Calculated properties

Compound  Space group  System  Theory  Remark  Result
a free-standing (100) film of 4 cation layers cut from polar orthorhombic (Pca21) Hf0.5Zr0.5O2  -  polar axis c, Hf and Zr in alternate planes, with 2 H2O taken up on each face per 26 Å² cell  one-shot HSE06 on r2SCAN+rVV10 orbitals and geometries  the same calculation in r2SCAN+rVV10 missed its lab check  surface energy γ (mean of both faces, relative to the crystal and free H2O at 0 K) 0.03 J/m^2; binding energy per adsorbed H2O relative to the pristine film (negative for favorable binding) -1.100 eV
substrate-free HfO2 film 5 cation layers thick, cut parallel to the (001) plane of the monoclinic P21/c crystal  -  bare surfaces  one-shot HSE06 on r2SCAN+rVV10 orbitals and geometries  not checked against measurements  surface energy γ (mean of both faces) 1.61 J/m^2; energy difference E − Em (m: bulk monoclinic P21/c phase) 530.3 meV per cation
a free-standing (101) film of 4 cation layers cut from tetragonal (P42/nmc) ZrO2  -  indexed on a 3.6 × 3.6 × 5.2 Å cell, bare  HSE06 on r2SCAN+rVV10 geometries  not checked against measurements  surface energy γ (mean of both faces) 1.16 J/m^2; energy difference E − Em (m: bulk monoclinic P21/c phase) 505.1 meV per cation; parent bulk phase energy with the monoclinic (P21/c) bulk set to zero 95.3 meV per cation; absolute vacuum-level difference between the two surfaces 0.00 eV
(11-20)-cut slab of B4 (wurtzite, P63mc) GaN with 11 cationic layers and vacuum on both sides  -  bare surfaces  PBEsol on r2SCAN+rVV10 geometries  not checked against measurements  surface energy γ (mean of both faces) 1.86 J/m^2; energy difference ΔE relative to the bulk P63mc wurtzite polymorph 302.7 meV per cation; absolute vacuum-level difference between the two surfaces 0.00 eV
free-standing brookite TiO2 nanosheet with (010) faces and 4 cation layers  -  indices in the a, b, c = 9.2, 5.4, 5.1 Å setting, adsorbate-free  r2SCAN on r2SCAN+rVV10 geometries  not checked against measurements  surface energy γ (mean of both faces) 1.05 J/m^2; absolute vacuum-level difference between the two surfaces 0.00 eV
Mo3 Si1  Pm-3n, #223  (100) face, outer planes as cut: Mo/Mo2Si/Mo/Mo2Si at depths of 0.0/1.2/2.4/3.7 Å  optB88-vdW//rev-vdW-DF2  not checked against measurements  surface energy γ (at mid-range chemical potentials) 3.03 J/m^2
a free-standing (0001) film of 10 cation layers cut from wurtzite (P63mc) AlN  -  2×2 cell, with 3 × (OH⁻ added on the positive face and H⁺ added on the negative face) per 33 Å² cell  one-shot HSE06 on r2SCAN+rVV10 orbitals and geometries  not checked against measurements  surface energy γ (mean of both faces, relative to the crystal and free H2O at 0 K) -0.01 J/m^2; energy relative to bulk wurtzite (P63mc) and isolated H2O at 0 K -1.5 meV per cation
VAl3  I4/mmm  (211) surface, outer planes as cut: V/Al/Al/Al at depths of 0.0/0.4/0.8/1.2 Å, axes: 3.8 × 3.8 × 8.3 Å  rev-vdW-DF2  not checked against measurements  surface energy γ (at mid-range chemical potentials) 2.43 J/m^2; surface energy γ (Al-poor limit) 2.31 J/m^2; surface energy γ (Al-rich limit) 2.54 J/m^2
Si1 Ti1  Pnma, #62  (100) face, outer planes as cut: Si/Si/Ti/Ti at depths of 0.0/0.6/1.4/2.4 Å, axes: 6.5 × 3.6 × 5.0 Å  RPBE//rev-vdW-DF2  not checked against measurements  surface energy γ (at mid-range chemical potentials) 1.88 J/m^2
a free-standing (100) film of 6 cation layers cut from θ (C2/m) Al2O3  -  indexed on a 11.8 × 2.9 × 5.6 Å cell, 2×1 cell, with 5 H2O taken up on each face per 33 Å² cell  r2SCAN+rVV10  this method missed its lab check  surface energy γ (mean of both faces, relative to the crystal and free H2O at 0 K) -1.08 J/m^2; binding energy per adsorbed H2O relative to the pristine film (negative for favorable binding) -0.846 eV